Simulation summary

Task: estimate the r2SCAN meta-GGA result for the (112) surface of YWN2 (Pnma) (ending in N over N and YW).
Answer: isotropic part of the surface stress tensor (positive for tension) 1.3 N/m